formula; symmetry; theory; plasma energy [eV]; root mean square Fermi speed [×10⁶ m/s]; states of both spins at Fermi level [per eV per atom]; electron phonon coupling lambda; transport electron phonon coupling; phonon energy below which half of the transport coupling lies [meV]
VB3; C2/m; r²SCAN; 3.1; 0.38; 0.19; 0.21; 0.22; 54